First-principles data

We ran PBE+D3(BJ) on W2S3Te in Pmc21 (-1.2% uniaxial strain along [100]) (remark: without LO-TO splitting) and found that its highest-frequency Γ mode without LO–TO splitting is 414 1/cm.